Calculated properties

1. monoclinic Mg3Cd4HgSe8 in Pm, (010) in-plane biaxial strain of +1%: LDA orientationally averaged effective hole mass (harmonic average) 0.238 m_0, energy relative to the unstrained structure 1.065 meV/atom, average in-plane stress (tensile positive) 0.727 GPa
2. trigonal W2MoReS8 in P3m1: GFN1-xTB (tight binding) (remark: doubtful: it relaxed to a cell whose proportions differ from the given one's by over 8%) C33 81.66 GPa, C44 7.26 GPa, Hill-averaged Poisson ratio 0.325
3. tetragonal Li3Co4O4F3 in I4/mmm, +2% biaxial strain in (001), no Poisson relaxation: PET-OMat-S (machine-learned potential) energy relative to the unstrained structure 6.267 meV/atom, average in-plane stress (tensile positive) 4.998 GPa
4. K2PbClF6 in Fm-3m, at 0.5 GPa: PBEsol D(E) averaged from about 0.2 eV below to about 0.2 eV above EF 0.776 states/eV per atom
5. rhombohedral GaInAsSb in R3m: PBE mass per unit volume 5.309 g cm⁻³, ⟨dNN⟩ 2.589 Å, unit cell dimension a 4.387 Å, lattice parameter c 21.47 Å, ⟨dNN⟩ (In site, 4-fold coordination) 2.732 Å
6. cubic ordered AlSb0.25As0.75 in P-43m: PBE CBM effective mass 0.13 m_0
7. chalcopyrite MgSiSb2: PBEsol softest optical mode frequency at q = 0 (negative if unstable) 42.89 cm⁻¹
8. orthorhombic AuAlMn2O6 in Pmm2, at a pressure of 5 GPa: PBEsol unit cell dimension a 3.231 Å, cell parameter along the b axis 8.775 Å, lattice parameter c 3.677 Å, mass per unit volume 6.848 g cm⁻³, ⟨dNN⟩ 1.883 Å, ⟨dNN⟩ (Mn site, 5-fold coordination) 1.888 Å
9. tetragonal SiGe2N4 in I-42d, (001) in-plane biaxial strain of -1.5%: PBEsol atomic volume 10.6 Å³ per atom
10. tetragonal Si2TiO6 in I4/mmm: PBEsol atomic volume 8.3 Å³ per atom
11. rhombohedral LaNiO3: PBE net spin moment 0.11 μB/atom
12. cubic V4C3N in Pm-3m: GFN1-xTB (tight binding) atomic volume 8.7 Å³ per atom